Within rev-vdW-DF2, Ni(CH3CH(CH3)NCHCHNC(CH3)CH3) adsorbate on NiSi(111) with mixed Ni/Si termination is found to have an intra-adsorbate Ni–C bond length of 2.10 angstrom and an intra-adsorbate Ni–N bond length of 2.08 angstrom.